{"formula": "YGa3", "sg": "Pm-3m, #221", "case": "at p = 10 GPa", "xc": "PBE", "remark": "without LO-TO splitting", "ω_max(Γ) [cm⁻¹]": 242}